DFT results

crystal; functional; remark; result
Li on InAlP2(110); r²SCAN with HSE06 band edges; "this method failed a lab check: a barrier's change between two contacts on one III–V crystal; this method failed a lab check: a barrier's change between two nitrides or other such compounds on Si or Ge"; "E_c − E_F at the interface 0.104 eV; E_F − E_v at the interface 2.13 eV"
a-Hf0.5Si0.5O1.45N0.36–GaN interface; r²SCAN with hybrid band edges; "a learned potential made the glass; this method failed a lab check: barrier for electrons"; electron barrier from GaN into Hf0.5Si0.5O1.45N0.36 2.66 eV
1T-TaSe2–ZrNCl monolayer interface; r²SCAN+rVV10 with HSE06 band edges; this method failed a lab check: a barrier's change between two contacts, against spectra; "E_c − E_F at the interface 0.421 eV; E_F − E_v at the interface 2.46 eV"
hexagonal Ti2AlN(0001)/hexagonal CdSe(0001)B, lattice match 2; r²SCAN+rVV10 with HSE06 band edges; this method failed a lab check: a barrier's change between two metals on one substrate; "E_c − E_F at the interface -0.00179 eV; E_F − E_v at the interface 1.46 eV"
Fm-3m Pt(111) on R-3 In6WO12(0001); r²SCAN+rVV10 with HSE06 band edges; this method failed a lab check: a barrier's change between two metals on one substrate; "E_c − E_F at the interface 1.01 eV; E_F − E_v at the interface 2.71 eV"
Ta(110) on rock salt-type NaF(110); r²SCAN+rVV10 with HSE06 band edges; -; E_c − E_F at the interface 1.89 eV
Ta on ZnSe(001); r²SCAN with HSE06 band edges; "this method failed a lab check: a barrier's change between two contacts on one III–V crystal; this method failed a lab check: a barrier's change between two nitrides or other such compounds on Si or Ge"; "E_c − E_F at the interface 1.30 eV; E_F − E_v at the interface 0.995 eV"
cubic Pd(111)/GaSe(0001) (P-6m2), lattice match 2; r²SCAN+rVV10 with HSE06 band edges; this method failed a lab check: a barrier's change between two metals on one substrate; "E_c − E_F at the interface 0.925 eV; E_F − E_v at the interface 0.856 eV"
Al3Sc(111) on ThO2(111) (fluorite structure); r²SCAN+rVV10 with HSE06 band edges; -; E_c − E_F at the interface 1.68 eV
trigonal Ni2In3(0001)/orthorhombic BaSi2O5(100); r²SCAN+rVV10 with HSE06 band edges; this method failed a lab check: a barrier's change between two metals on one substrate; "E_c − E_F at the interface 2.53 eV; E_F − E_v at the interface 4.15 eV"
cubic TiN(100)/tetragonal YPO4(110); r²SCAN+rVV10 with HSE06 band edges; this method failed a lab check: a barrier's change between two metals on one substrate; "E_c − E_F at the interface 2.21 eV; E_F − E_v at the interface 5.66 eV"
PtTe–ZrS3 monolayer interface; r²SCAN+rVV10 with HSE06 band edges; this method failed a lab check: a barrier's change between two contacts, against spectra; "E_c − E_F at the interface 0.264 eV; E_F − E_v at the interface 1.76 eV"
monolayer MoS2 on As(01-12); r²SCAN+rVV10 with HSE06 band edges; this method failed a lab check: a barrier's change between two contacts, against spectra; "E_c − E_F at the interface 0.380 eV; E_F − E_v at the interface 1.70 eV"
Fm-3m Ag(110) on Pna21 BiInO3(100); r²SCAN+rVV10 with HSE06 band edges; this method failed a lab check: a barrier's change between two metals on one substrate; "E_c − E_F at the interface 1.44 eV; E_F − E_v at the interface 2.40 eV"
cubic Ag(100)/cubic Cs2SnCl6(100), lattice match 4; r²SCAN+rVV10 with HSE06 band edges; this method failed a lab check: a barrier's change between two metals on one substrate; "E_c − E_F at the interface 0.490 eV; E_F − E_v at the interface 3.43 eV"
hexagonal C(0001)/hexagonal Sr3GaN3(0001); r²SCAN+rVV10 with HSE06 band edges; this method failed a lab check: a barrier's change between two metals on one substrate; "E_c − E_F at the interface 0.796 eV; E_F − E_v at the interface 0.625 eV"
cubic NdZn(111)/trigonal Ag2BaS2(0001); r²SCAN+rVV10 with HSE06 band edges; "this method failed a lab check: a barrier's change between two metals on one substrate; 4f levels left out"; "E_c − E_F at the interface -0.00865 eV; E_F − E_v at the interface 2.00 eV"
TiN(001) on TiO2(101) (rutile type); r²SCAN+rVV10 with HSE06 band edges; -; E_c − E_F at the interface 0.282 eV
VTe2–GaTe monolayer interface; r²SCAN+rVV10 with HSE06 band edges; this method failed a lab check: a barrier's change between two contacts, against spectra; "E_c − E_F at the interface 1.21 eV; E_F − E_v at the interface 0.908 eV"
hexagonal Zr(10-10)/monoclinic HfZrO4(001) [ferroelectric hafnia (100)]; r²SCAN+rVV10 with HSE06 band edges; this method failed a lab check: a barrier's change between two metals on one substrate; "E_c − E_F at the interface 1.19 eV; E_F − E_v at the interface 4.53 eV"
tetragonal RuO2(100)/cubic CdO(100); r²SCAN+rVV10 with HSE06 band edges; this method failed a lab check: a barrier's change between two metals on one substrate; "E_c − E_F at the interface -0.268 eV; E_F − E_v at the interface 1.15 eV"
trigonal PtSe2(0001)/SiO2(101) (P4_12_12); r²SCAN+rVV10 with HSE06 band edges; this method failed a lab check: a barrier's change between two metals on one substrate; "E_c − E_F at the interface 3.30 eV; E_F − E_v at the interface 4.25 eV"
rhombohedral Ni3Se2(01-12)/tetragonal ZrO2(100), lattice match 2; r²SCAN+rVV10 with HSE06 band edges; this method failed a lab check: a barrier's change between two metals on one substrate; "E_c − E_F at the interface 3.45 eV; E_F − E_v at the interface 2.24 eV"
Zr on CdS(0001); r²SCAN with HSE06 band edges; "this method failed a lab check: a barrier's change between two contacts on one III–V crystal; this method failed a lab check: a barrier's change between two nitrides or other such compounds on Si or Ge"; "E_c − E_F at the interface -0.503 eV; E_F − E_v at the interface 2.67 eV"